- monoclinic Tl4O(CO3) [P21/m]: r2SCAN meta-GGA atomic volume 20.1 Å³ per atom